## LiCr3O8 (Pnnm), spin-restricted
DFT-r2SCAN results
energy relative to the ferromagnetic start: 608.9 meV per Cr atom

## NbNi4Sn (F-43m)
DFT-PBEsol results
density: 9.643 g/cm³
mean distance to the nearest neighbour: 2.515 Å
lattice constant a: 6.749 Å
mean distance from the Nb site to its 16 nearest neighbours: 2.828 Å